Calculated properties

[DFT (r2SCAN)] V_O + NH near the interface of a-SiO2 on a-InGaZnO4 (model no. 2), 3.2 Å from interface 1 on the amorphous InGaZnO4 side (remark: one site in one model; a nearby site is lower; a lower state of another sort isn't counted; a lower structure may be missing; the passivant doesn't stay bonded at the defect; includes a wider rearrangement of the stack; not checked against measurements): Eb (positive if bound) relative to an isolated NH radical at fixed charge +2 = 2.68 eV, binding energy relative to an isolated NH radical (positive if bound) with the Fermi level at the valence band maximum of amorphous InGaZnO4 = 2.68 eV